Calculated properties

compound  functional  remark  n-type barrier height [eV]  p-type barrier height [eV]
rhombohedral RbNdS₂(101̄4) covered by cubic niobium(110)  r2SCAN+rVV10 with HSE06 band edges  this method failed a lab check: a barrier's change between two metals on one substrate; 4f levels left out  0.10  2.97
silicon carbide (111)B [F4̄3m] covered by hexagonal Ta₂AlC(0001)  r2SCAN+rVV10 with HSE06 band edges  this method failed a lab check: a barrier's change between two metals on one substrate  0.22  2.00